Simulation summary

optB88-vdW//rev-vdW-DF2 gives Mo(111) with adsorbed MoOI2 (remark: the same calculation in rev-vdW-DF2 missed its lab check on binding energies; a bond is so stretched that an adsorbate may be little more than its pieces) a harmonic Gibbs free energy of adsorption at 10 Pa and 200 °C of -5.64 eV, a harmonic Gibbs free energy of adsorption at 10 Pa and 300 °C of -5.33 eV and a harmonic Gibbs free energy of adsorption at 10 Pa and 400 °C of -5.03 eV.